Simulation summary

formula & space group & system & functional & energy relative to the unstrained cell [meV/atom] & uniaxial stress, positive in tension [GPa] \\
\hline
cubic ZnCs₄Cl₆ & Im3̄m & +1.5% uniaxial deformation along [001] & PET-OMat-S (machine-learned potential) & 0.333 & 0.167 \\